Calculated properties

r2SCAN gives melt-quenched amorphous Si0.8B0.2O1.24N0.44 (remark: a learned potential made the glass) a static relative permittivity of 4.55.
r2SCAN gives melt-quenched amorphous Hf0.5Y0.5O1.62N0.09 (remark: a learned potential made the glass) a static relative permittivity of 19.0.